First-principles data

Nb2CrFe2Ru in C2/m, No. 12 was studied in vdW-DF-C09 (remark: doubtful: it includes the strain energy of another functional's geometry), where its formation energy referenced to the R-3m phases of Nb2CrFe3 and Nb2CrRu3 equals 3.338 meV/atom.